HCl-modified H-Si(110) (originally one H on each top Si, 1.6 HCl/nm² added), recoil ejection of H from the surface, T = 0 K, cell area A = 1.25 nm², outward recoil ⊥ surface, H bound to 1 surface Si, height −1.12 Å relative to the topmost atom by r2SCAN molecular dynamics (remark: not checked against measurements) → estimated residual outward kinetic energy of H after escape, for a recoil energy of 4.086 eV 0.09 eV, estimated residual outward kinetic energy of H after escape, for a recoil energy of 5.462 eV 1.60 eV
H-terminated Ge(100)-(2×1) (one H per dimer atom), recoil ejection of H from the surface, hydrogen at the very top of the slab, attached through 1 H–Ge bond, recoiling perpendicularly outward, 0 K, 1.28 nm² cell by r2SCAN molecular dynamics (remark: not checked against measurements) → estimated residual outward kinetic energy of H after escape, for a recoil energy of 3.311 eV 0.09 eV, estimated residual outward kinetic energy of H after escape, for a recoil energy of 4.72 eV 1.52 eV